| Formula | Symmetry | Case | Theory | Energy relative to the unstrained cell [meV/atom] | Mean in-plane stress, positive in tension [GPa] |
|---|---|---|---|---|---|
| LaCe2Fe3Ge9 | Fmm2 | +1.5% biaxial strain in the (001) plane | PET-OMat-S (machine-learned potential) | 4.697 | 2.590 |